Simulation summary

crystal & symmetry & system & method & remark & result \\
\hline
tetragonal Au$_{6}$Cu & P4/mmm & - & HSE06 & - & electronic DOS in a window of about ±0.4 eV centered on the Fermi energy 0.215 states/eV per atom \\
rhombohedral Bi$_{3}$S$_{4}$ & R$\bar{3}$m & selenium substituting for sulfur (Se$_{\mathrm{S}}$) (3-fold site), 1 out of 16 & r²SCAN+D3(BJ) & - & electronic DOS in a window of about ±0.4 eV centered on the Fermi energy 0.325 states/eV per atom \\
tetragonal Mg$_{4}$PbP$_{2}$As$_{2}$ & P4/mmm & neutral lead vacancy (V$_{\mathrm{Pb}}$), supercell of 36 atoms & PBEsol & - & electronic DOS in a window of about ±0.4 eV centered on the Fermi energy 0.518 states/eV per atom \\
monoclinic V$_{10}$Mn & C2/m & - & LDA & - & electronic DOS in a window of about ±0.4 eV centered on the Fermi energy 1.420 states/eV per atom \\
orthorhombic LaY$_{3}$As$_{4}$ & Cmmm & neutral yttrium vacancy (V$_{\mathrm{Y}}$) (site 1 of 2), supercell of 48 atoms & HSE06 & - & electronic DOS in a window of about ±0.4 eV centered on the Fermi energy 0.167 states/eV per atom \\
tetragonal Fe$_{4}$PtPd$_{2}$Ni$_{3}$ & P4mm & cobalt substituting for iron (Co$_{\mathrm{Fe}}$) (site 4 of 4), x_Co = 12.5% & BEEF-vdW & - & electronic DOS in a window of about ±0.4 eV centered on the Fermi energy 0.911 states/eV per atom; spin polarization ratio near the Fermi energy -51.80 %; net magnetic moment of the simulation cell (spin only) 26.51 μB; highest spin magnetic moment among all atomic sites 2.810 μB \\
trigonal Pu$_{2}$TaRh$_{9}$ & P$\bar{3}$m1 & - & MS-PBEl & doubtful: a missing or small moment may come from starting with too little spin, or none & electronic DOS in a window of about ±0.4 eV centered on the Fermi energy 2.600 states/eV per atom \\
tetragonal Sc$_{2}$GeSe & P4/mmm & - & optB88-vdW & - & electronic DOS in a window of about ±0.4 eV centered on the Fermi energy 0.297 states/eV per atom \\
cubic FePd$_{7}$ & Fm$\bar{3}$m & - & HSE12s & - & electronic DOS in a window of about ±0.4 eV centered on the Fermi energy 0.464 states/eV per atom; spin polarization ratio near the Fermi energy -61.58 %; highest spin magnetic moment among all atomic sites 4.026 μB \\
YMn2Pd9 & P4/mmm, No. 123 & - & PBEsol & not the ground state & electronic DOS in a window of about ±0.4 eV centered on the Fermi energy 0.818 states/eV per atom; spin polarization ratio near the Fermi energy 5.18 %; highest spin magnetic moment among all atomic sites 3.899 μB \\
orthorhombic PtAu$_{5}$Cu$_{6}$ & Immm & - & HISS & - & electronic DOS in a window of about ±0.4 eV centered on the Fermi energy 0.181 states/eV per atom \\
tetragonal SrScPt$_{2}$In & I$\bar{4}$m2 & neutral platinum vacancy (V$_{\mathrm{Pt}}$), supercell of 25 atoms & optB88-vdW & - & electronic DOS in a window of about ±0.4 eV centered on the Fermi energy 0.700 states/eV per atom \\
cubic NbCo$_{4}$Cu & F$\bar{4}$3m & zinc substituting for cobalt (Zn$_{\mathrm{Co}}$), 1 out of 16 & HSE06 & - & electronic DOS in a window of about ±0.4 eV centered on the Fermi energy 0.357 states/eV per atom; spin polarization ratio near the Fermi energy -8.34 %; highest spin magnetic moment among all atomic sites 2.018 μB \\
tetragonal SrRu$_{2}$BGe$_{2}$ & P4/mmm & neutral boron vacancy (V$_{\mathrm{B}}$), supercell of 24 atoms & r2SCAN & - & electronic DOS in a window of about ±0.4 eV centered on the Fermi energy 0.285 states/eV per atom \\
orthorhombic NbRhSi & Pnma & - & GAM & - & electronic DOS in a window of about ±0.4 eV centered on the Fermi energy 0.434 states/eV per atom \\
Hf2Ti4NbN7 & I4mm & - & LDA & - & electronic DOS in a window of about ±0.4 eV centered on the Fermi energy 0.412 states/eV per atom \\
trigonal HfZrPtTe$_{6}$ & P3m1 & neutral tellurium vacancy (V$_{\mathrm{Te}}$) (site 5 of 6), supercell of 36 atoms & HSE06+D3(BJ) & - & electronic DOS in a window of about ±0.4 eV centered on the Fermi energy 0.229 states/eV per atom \\
TiSnSSe$_{3}$ & - & neutral selenium vacancy (V$_{\mathrm{Se}}$) (site 5 of 6) in a sheet, supercell of 36 atoms & r²SCAN+rVV10 & - & electronic DOS in a window of about ±0.4 eV centered on the Fermi energy 0.195 states/eV per atom \\
orthorhombic Mg$_{2}$YAg & Cmcm & neutral magnesium vacancy (V$_{\mathrm{Mg}}$), supercell of 32 atoms & HSE06 & - & electronic DOS in a window of about ±0.4 eV centered on the Fermi energy 0.528 states/eV per atom \\
orthorhombic V$_{3}$GaN & Cmcm & neutral nitrogen vacancy (Vac$_{\mathrm{N}}$), supercell of 30 atoms & r²SCAN+D3(BJ) & - & electronic DOS in a window of about ±0.4 eV centered on the Fermi energy 0.686 states/eV per atom \\
monoclinic Hf$_{3}$Zr$_{4}$N$_{7}$ & C2/m & neutral hafnium vacancy (V$_{\mathrm{Hf}}$) (site 2 of 2), supercell of 42 atoms & HSE06 & - & electronic DOS in a window of about ±0.4 eV centered on the Fermi energy 0.245 states/eV per atom \\
orthorhombic CoNiB & Fdd2 & aluminum substituting for cobalt (Al$_{\mathrm{Co}}$), 1 out of 8 & PBEsol & - & electronic DOS in a window of about ±0.4 eV centered on the Fermi energy 0.701 states/eV per atom \\
triclinic Hf$_{4}$TaSe$_{10}$ & P$\bar{1}$ & titanium substituting for hafnium (Ti$_{\mathrm{Hf}}$) (site 1 of 2), 1 out of 8 & HSE06+D3(BJ) & - & electronic DOS in a window of about ±0.4 eV centered on the Fermi energy 0.244 states/eV per atom \\
trigonal La$_{3}$FeAl$_{3}$Si$_{2}$ & P31m & - & r²SCAN+rVV10 & doubtful: a missing or small moment may come from starting with too little spin, or none & electronic DOS in a window of about ±0.4 eV centered on the Fermi energy 0.521 states/eV per atom \\